Calculated properties

formula	space group	functional	density of states within about 0.2 eV of the Fermi level [states/eV per atom]
W$_4$Mo	C2/m, #12	optB88-vdW	0.502